First-principles data

| Compound | Symmetry | Theory | Occupation n_3d per V atom | VBM-referenced center of mass of the occupied V 3d partial DOS [eV] | Occupation n_2p per O atom | VBM-referenced center of mass of the occupied O 2p partial DOS [eV] | Occupation n_5p per I atom | VBM-referenced center of mass of the occupied I 5p partial DOS [eV] |
|---|---|---|---|---|---|---|---|---|
| VOI | Pmmn | r2SCAN+U+rVV10 | 3.2 | -2.61 | 5.0 | -4.96 | 5.3 | -2.62 |